Simulation summary

Q: What does DFT-r2SCAN give for CuZn15Hf16O48 (P1)?
A: The modulus of rigidity (G) is 74 GPa and the Young modulus is 198 GPa.

Q: What does DFT-r2SCAN give for Ag2CdSiTe4 (I-4)?
A: The modulus of rigidity (G) is 14 GPa and the Young modulus is 39 GPa.

Q: What does DFT-r2SCAN give for CaPt2Zn4 (I4/mmm)?
A: The modulus of rigidity (G) is 44 GPa and the Young modulus is 117 GPa.

Q: What does DFT-r2SCAN give for orthorhombic La2Pd5Cu5 (No. 65)?
A: The modulus of rigidity (G) is 53 GPa and the Young modulus is 139 GPa.

Q: What does DFT-r2SCAN give for monoclinic Ti2NiSi2 (No. 12)?
A: The modulus of rigidity (G) is 80 GPa and the Young modulus is 207 GPa.

In the lab, ZrNiSn (F-43m) shows a shear modulus of 75.1 GPa (half-Heusler, isotropic polycrystal, printed as c44, RUS) and a Young's modulus of 187.7 GPa (half-Heusler, polycrystal, RUS).
Task: estimate the DFT-r2SCAN result for half-Heusler ZrNiSn (F-43m).
Answer: modulus of rigidity (G) 81 GPa and Young modulus 202 GPa

Task: estimate the r²SCAN+rVV10 result for rhombohedral GeSb2Se4 (No. 160).
Answer: modulus of rigidity (G) 23 GPa and Young modulus 57 GPa

Q: What does r²SCAN+rVV10 give for LuGaO3 (P63cm)?
A: The modulus of rigidity (G) is 87 GPa and the Young modulus is 227 GPa.